H-elimination step cyclo[CH2CH2CH2CH2CH2CH2]* → cyclo[CH2CH2CH2CH2CH2CH]* + H* on an Ru(0001) slab | harmonic transition-state theory on RPBE//rev-vdW-DF2 (remark: the reactant is unbound in this method, so this means little) | log10 of the forward rate constant in s⁻¹ (200 °C): 3.5 | log10 of the forward rate constant in s⁻¹ (300 °C): 5.1 | log10 of the forward rate constant in s⁻¹ (400 °C): 6.2